{"compound": "SrAg2GeSi", "space_group": "I4mm, no. 107", "system": "(100)-oriented surface, 8.7 Å film", "method": "HISS", "workfunction [eV]": 3.73}